First-principles data

Formula; Functional; Sc–Cl bond distance (reacting bond, first reactant) [angstrom]; Sc-Cl Mayer BO (reacting bond, reactant 1); Hirshfeld partial charge on the Sc atom of the first reactant [e]
the gas-phase abstraction ScCp2Cl + H → ScCp2 + HCl; ωB97X-D3(BJ); 2.37; 1.00; 0.44